{"formula": "TiHfO4", "sg": "Pnc2, #30", "experimental value": "TiHfO4 (orthorhombic, Pbcn): optical gap 3.42 eV (nanostructure, nanocrystalline sputtered film, allowed indirect transition, optical transmission)", "xc": "DFT (PBEsol)", "theoretical band gap [eV]": 3.16}
{"formula": "PbCaH4", "sg": "Pmn21, #31", "xc": "PBE+D3(BJ)", "theoretical band gap [eV]": 0.00}